DFT results

Crystal & Case & Functional & Remark & Quadrupole coupling C_Q of ¹⁷O [MHz] \\
\hline
a-InGaZnO$_4$ & O atom (bonded to 1 In, 1 Ga and 2 Zn; to 1 In, 1 Ga and 1 Zn without the defect; 3.78 Å from the defect) at an O vacancy (charge +2; the missing O was bonded to 1 Ga and 2 Zn; nearest metals Zn at 1.9 Å, Ga at 2.1 Å, Zn at 2.6 Å, Zn at 2.8 Å and Zn at 3.3 Å) & LAK on r²SCAN geometries & such values missed their lab check; a learned potential made the glass & 3.62 \\